Computed values

When rock-salt RbBr [Fm-3m] is calculated with PBE+D3, the single-crystal elastic constant C33 is 34.8 GPa, the single-crystal elastic constant C44 is 3.6 GPa and the single-crystal elastic constant C66 is 3.6 GPa. Experiment gives RbBr (Fm-3m) a C44 of 3.9 GPa (single crystal, 298 K, adiabatic). When Tl-2212 (Tl$_2$Ba$_2$CaCu$_2$O$_8$) is calculated with HSE06, corrected for spin-orbit coupling, the computed VBM–CBM gap is 1.33 eV.